Computed values

* beta-SiC, antimony replacing silicon, substitution level 1/16: PET-OMat-S (machine-learned potential) substitution energy 3.35 eV
* TaMo3S6Se2 (Pm), bromine replacing sulfur (site 2 of 6), substitution level 1/12: PET-OMat-S (machine-learned potential) (remark: doubtful: it includes the strain energy of another functional's geometry) substitution energy 0.17 eV